DFT results

AlGaSb2 in P-4m2 was studied in PBE+D4, where its arithmetic mean of the Voigt and Reuss shear moduli equals 30.00 GPa, its Hill Young's modulus EH equals 75.91 GPa, its formation energy referenced to the F-43m phases of GaSb and AlSb equals 4.710 meV atom⁻¹, its Poisson's ratio νH in the Hill approximation equals 0.265, its longitudinal acoustic velocity (polycrystalline average) equals 4.378 km/s and its speed of sound (shear waves, polycrystal) equals 2.476 km/s. BeGeAsP in Pm was studied in PET-OMat-S (machine-learned potential), where its K0 equals 71 GPa. ordered InSb0.75As0.25 in P-43m was studied in DFT (PBEsol) (remark: doubtful), where its empirical Vickers hardness estimate equals 2.007 GPa, its longitudinal acoustic velocity (polycrystalline average) equals 3.337 km/s, its speed of sound (shear waves, polycrystal) equals 1.534 km/s and its Debye temperature ΘD from the average sound velocity equals 160.3 K. Neutral antisite Mo on the W sublattice (Mo_W) in ordered W0.5Mo0.5STe in P3m1 (calculated in a cell of 24 atoms) was studied in r2SCAN meta-GGA, where its calculated width of the largest electronic gap close to EF equals 0.207 eV and its calculated highest occupied to lowest unoccupied eigenvalue gap equals 0.207 eV. The (10-10) surface of HfReSi in P-62m (6.0 Å film) was studied in r2SCAN meta-GGA, where its surface energy per unit area equals 3.0 J m-2. Pd3PtSi3Ge in Cc was studied in DFT (PBEsol), where its density of states N(E) averaged over approximately EF ± 0.4 eV equals 0.265 states/eV per atom and its formation energy referenced to the Cmc21 phases of PtPd3Si4 and PtPd3Ge4 equals 11.66 meV atom⁻¹. Within r2SCAN meta-GGA, a neutral Ga vacancy (V_Ga) (site 2 of 2) in AlGa4YN6 in Cm (calculated in a cell of 36 atoms) is found to have a M_tot per cell of 3 μB and a maximum spin magnetic moment on a single atom of 0.575 μB. A nanosheet of CdI2-type hafnium disulphide (1-layer slab) was studied in DFT-LDA, where its electron affinity equals 5.4 eV. Within DFT (PBE), Ag substituting for Cd in α-CdSO4 in Pmn21 (1 in 4) (remark: doubtful) is found to have a M_tot per cell of 0.333 μB and a maximum spin magnetic moment on a single atom of 0.144 μB. ordered BeCd0.5Zn0.5TeSe in Cm was studied in DFT (PBEsol) (remark: doubtful), where its directionally averaged hole effective mass (harmonic mean) equals 0.323 m₀. Within DFT (PBE), a neutral native Al interstitial (Al_i) in ordered Ga0.5Al0.5N in P3m1 (calculated in a cell of 36 atoms) is found to have a M_tot per cell of 1 μB and a maximum spin magnetic moment on a single atom of 0.212 μB. Within DFT (PBEsol), ordered NaMgSb0.75P0.25 in Cm is found to have an enthalpy of formation of -0.3 eV atom⁻¹. Within DFT (PBE), NbHfN2 in P3m1 is found to have a unit cell dimension a of 3.051 angstrom and a unit-cell parameter c of 5.559 angstrom. Al2GaSbAs2 in I-4m2 was studied in DFT (PBE), where its V/N equals 26 Å³ per atom. Within DFT-LDA, a thin (100)-oriented layer of WGeSi (≈8 Å thick, Ge → C substitution at the outermost Ge sites) is found to have a density of states N(E) averaged over approximately EF ± 0.2 eV of 0.467 states/eV per atom. Within WC, Al4CdPt in C2/m is found to have a V/N of 19 Å³ per atom.